Simulation summary

* LuO4S3Sc3 (Amm2): optB86b-vdW (remark: doubtful: it includes the strain energy of another functional's geometry) energy of mixing from Lu4S3O4 and Sc4S3O4 in the Amm2 structure 16.68 meV/atom